DFT results

crystal, symmetry, case, functional, remark, result
Ti3S4, P63/m, -, GGA-PBE, -, mean density of states in a window of roughly ±0.4 eV centred on E_F 0.473 states/eV per atom
fcc Pd, -, -, DFT-LDA, doubtful, mean density of states in a window of roughly ±0.4 eV centred on E_F 1.580 states/eV per atom
ZrTiH2, Pmmm, -, GGA-PBEsol, -, mean density of states in a window of roughly ±0.4 eV centred on E_F 0.607 states/eV per atom
monoclinic TiTaMoSi₆, #3, -, GGA-PBEsol, -, mean density of states in a window of roughly ±0.4 eV centred on E_F 0.325 states/eV per atom
trigonal Mo₂Cr₂CN₃, #156, -, GGA-PBE, -, mean density of states in a window of roughly ±0.4 eV centred on E_F 0.517 states/eV per atom
tetragonal LaPd₂Ge₂, #139, "Sr incorporated on the La sublattice, 1 in 5", LAK, -, mean density of states in a window of roughly ±0.4 eV centred on E_F 0.530 states/eV per atom
orthorhombic TiMoSi, #46, "Ge incorporated on the Si sublattice, 1 in 8", r2SCAN meta-GGA, -, mean density of states in a window of roughly ±0.4 eV centred on E_F 0.703 states/eV per atom
KCu4S3, P4/mmm, "P substituting for S (8-fold site), 1 in 12", vdW-DF-cx, -, mean density of states in a window of roughly ±0.4 eV centred on E_F 0.389 states/eV per atom
monoclinic ordered Ge₀.₈Sn₀.₁Si₀.₁, #8, -, GGA-PBEsol, -, mean density of states in a window of roughly ±0.4 eV centred on E_F 0.051 states/eV per atom; maximum zone-centre vibrational frequency of the computational cell 373.9 cm-1; energy relative to the composition-weighted average of Ge₄Si and Ge₄Sn in their Imm2 forms 4.778 meV atom⁻¹
Si5C2Ge3, Cm, "In substituting for Si (site 2 of 5), 1 in 15", GGA-PBEsol, -, mean density of states in a window of roughly ±0.4 eV centred on E_F 0.140 states/eV per atom
A15 V₃Sn, -, "Pb incorporated on the Sn sublattice, 12.5% Pb", GGA-PBE, doubtful, mean density of states in a window of roughly ±0.4 eV centred on E_F 1.218 states/eV per atom
hexagonal Li₆CuAl, #187, "Ag incorporated on the Li sublattice (site 1 of 2), 16.7% Ag", GGA-PBEsol, -, mean density of states in a window of roughly ±0.4 eV centred on E_F 0.341 states/eV per atom
tetragonal Fe₅Co₄Pd, #123, "Ru incorporated on the Co sublattice (8-fold site), 25% Ru", GGA-PBEsol, -, mean density of states in a window of roughly ±0.4 eV centred on E_F 1.029 states/eV per atom; spin polarisation near the Fermi level -40.40 %; total spin moment m_s of the cell 17.73 μ_B; max. atomic spin moment m_s 2.769 μ_B
ZrSi2-type HfSi₂, -, "Ge incorporated on the Si sublattice (next to 4 Hf and 4 Si), 5% Ge", GGA-PBEsol, -, mean density of states in a window of roughly ±0.4 eV centred on E_F 0.254 states/eV per atom
TiRuO4, P-421m, -, AM05, -, mean density of states in a window of roughly ±0.4 eV centred on E_F 0.516 states/eV per atom
hexagonal SrPtSb, #187, -, LDA+SOC, -, mean density of states in a window of roughly ±0.4 eV centred on E_F 0.497 states/eV per atom
rhombohedral Li₄MgHg₂Ge, #160, "Pb incorporated on the Hg sublattice (8-fold site), 1 in 8", r2SCAN meta-GGA, -, mean density of states in a window of roughly ±0.4 eV centred on E_F 0.209 states/eV per atom
PdNb₂Se₃S₃, -, two-dimensional crystal, r2SCAN meta-GGA, -, mean density of states in a window of roughly ±0.4 eV centred on E_F 0.157 states/eV per atom
NbWS2Se2, P3m1, -, vdW-DF-cx, -, mean density of states in a window of roughly ±0.4 eV centred on E_F 0.383 states/eV per atom
rhombohedral MgAu₂PbSn₂, #160, "Ge incorporated on the Sn sublattice (3-fold site), 25% Ge", r2SCAN meta-GGA, -, mean density of states in a window of roughly ±0.4 eV centred on E_F 0.386 states/eV per atom
FeB-type LaSi, Pnma, -, BLYP, -, mean density of states in a window of roughly ±0.4 eV centred on E_F 0.824 states/eV per atom
triclinic HfZr₅N₆, #2, "Pb incorporated on the Zr sublattice (site 2 of 3), 1 in 10", r2SCAN meta-GGA, -, mean density of states in a window of roughly ±0.4 eV centred on E_F 0.296 states/eV per atom
1T-NiTe₂, #164, -, GGA-PBEsol, -, mean density of states in a window of roughly ±0.4 eV centred on E_F 0.517 states/eV per atom
LiTi3S6, P-3m1, "neutral Li-on-S antisite (site 3 of 3), 40-atom cell", r2SCAN+rVV10, -, mean density of states in a window of roughly ±0.4 eV centred on E_F 0.417 states/eV per atom